Simulation summary

a-InGaZnO4 (cooling rate 3 K/ps), In atom (bonded to 6 O at 2.10 to 2.44 Å), defect-free quenched configuration #4 by r2SCAN with semicore states (remark: such values missed their lab check, which had only other elements; a learned potential made the glass) → C_Q(¹¹⁵In) 363 MHz